Crystal	Symmetry	System	Functional	Remark	²⁹Si principal hyperfine coupling constant (smallest in magnitude) [MHz]	Intermediate-magnitude principal value of the ²⁹Si hyperfine tensor [MHz]	²⁹Si HF tensor principal value A_ii (largest in magnitude) [MHz]
diamond cubic Si	Fd-3m	Pt on Si's site next to interstitial O, charge -1, spin 1/2, about Cs symmetry, nucleus: Si with 1 Pt at 2.34 Å and 3 Si at 2.34 to 2.36 Å, 2.34 Å from the atom with the most spin, mean of 2 alike	hybrid DFT (HSE06)	sensitive to the k-mesh; rough, as it's sensitive to the k-mesh; the isotropic part lacks core polarization	-84.4	-86.0	-135